Calculated properties

compound & space group & system & functional & remark & harmonic average of the effective mass of holes over crystal directions [m_e] \\
\hline
ScAl3N4 & Cm & - & GGA-PBEsol & doubtful & 2.899 \\
cubic BAs & F-43m, #216 & at p = 2.5 GPa & GGA-PBEsol & - & 0.231 \\